With harmonic transition-state theory on optB88-vdW//rev-vdW-DF2, we obtain for the reaction Ru(chd)* → Ru* + chd* on Ru(0001) precovered with 1.9 C6H6 per nm² (1.59 nm² cell, chd: 1,3-cyclohexadiene) (remark: the same calculation in rev-vdW-DF2 missed its lab check on clean surfaces' barriers; the saddle is mainly another motion than the bond's breaking) a log10 of the forward rate constant in s⁻¹ (200 °C) of -13.1, a log10 of the forward rate constant in s⁻¹ (300 °C) of -8.8, a log10 of the forward rate constant in s⁻¹ (400 °C) of -5.7 and a log10 of the backward rate constant in s⁻¹ (300 °C, per site at unit coverages) of -3.1.
With harmonic transition-state theory on r²SCAN+rVV10//rev-vdW-DF2, we obtain for the reaction CH2CO* → CH2* + CO* on Mo(321) (remark: the same calculation in rev-vdW-DF2 missed its lab check on barriers) a log10 of the forward rate constant in s⁻¹ (200 °C) of 4.8, a log10 of the forward rate constant in s⁻¹ (300 °C) of 6.3, a log10 of the forward rate constant in s⁻¹ (400 °C) of 7.4, a log10 of the backward rate constant in s⁻¹ (300 °C, per site at unit coverages) of 3.6 and a log10 of the reaction probability per collision from the gas (300 °C) of 0.0.